Computed values

Within SevenNet-l3i5 (machine-learned potential), a (010)-oriented surface of orthorhombic PdSi (6.9 Å thick) is found to have a specific surface energy of 1.14 J/m2.
Within PET-MAD-S 1.6 (machine-learned potential), WMoSi4 [Cmmm] is found to have a lowest Γ-point phonon frequency excluding acoustic modes (imaginary reported as negative) of 196.2 cm^-1.